First-principles data

MnCo2Al in Pm-3m
functional: mBEEF
remark: doubtful: the average over energy may be far from the value at the Fermi level itself, and can even change the other way
DOS within ~0.4 eV of E_F: 0.752 states/eV per atom

ScAgIn₂ in P4/mmm, P4/mmm order with 33% unlike pairs
functional: PBEsol
remark: doubtful: the cells may differ in a second way, such as a distortion that only some of them made, so their differences needn't come from the stated change
total energy with respect to the Fm3̄m-ordered phase: -25.94 meV atom⁻¹

KAgF2 in Pmma
functional: PBEsol
formation enthalpy: -1.74 eV per atom

ordered NbTe₁.₇₅Se₀.₂₅ in Cm
functional: TPSS
remark: doubtful: it includes the strain energy of another functional's geometry
formation enthalpy: -0.49 eV per atom

Ag₂HgSiS₄ in Pmn2₁, -1.5% biaxial strain in the (001) plane
functional: GW (G0W0 from PBEsol)
theoretical smallest valence-to-conduction band gap at the same k-point: 1.353 eV
median photon energy of the optical transitions: 6.124 eV

Co₃Mo₂Al in P4/mmm
functional: MGGAC
DOS within ~0.2 eV of E_F: 0.397 states/eV per atom

ordered Ba₀.₅Sr₀.₅RuO₃ in P6₃/mmc, at 4 GPa
functional: rMS-RPBEl
theoretical E_gap: 0.00 eV

ordered K₀.₂Na₀.₈I in Immm
functional: LAK
conduction-band effective mass: 0.30 m_0

Ba₂ZnAl in Imm2, -1.5% biaxial strain in the (100) plane
functional: PBEsol
remark: doubtful: the k-mesh, or the interpolation on it, may be too coarse
DOS within ~0.2 eV of E_F: 0.776 states/eV per atom
mean Fermi velocity ⟨v_F⟩: 3.605 10⁵ m/s
ΔE vs. the undeformed cell: 2.881 meV atom⁻¹

Pb6SiGeO2 in P4/mmm
functional: LDA
remark: doubtful
DOS within ~0.2 eV of E_F: 0.184 states/eV per atom

Ta₇Zn₆ in R3̄m
functional: r²SCAN
DOS within ~0.4 eV of E_F: 0.449 states/eV per atom

Re₃Cr₂ in P4/mmm
functional: HSE06
theoretical E_gap: 0.00 eV